DFT results

r2SCAN predicts that delafossite RhPdO2 has an average DOS within approximately ±0.2 eV of the Fermi level of 0.145 states/eV per atom and a Fermi-surface average of vF of 5.758 10⁵ m/s.
r2SCAN+D3(BJ)-ATM gives a neutral Cs vacancy in CsLaTe2 (R-3m) (28-atom cell, from the pure elements) an E_f of 3.5 eV.
PBEsol gives a (11-20)-oriented CoPbO6At surface (P312, No. 149) (film thickness 5.2 Å) an ionisation energy of 5.5 eV.
PBEsol gives a (110)-oriented Zr4NO surface (I41md, No. 109) (film thickness 8.0 Å) a surface energy σ of 2.5 J m-2.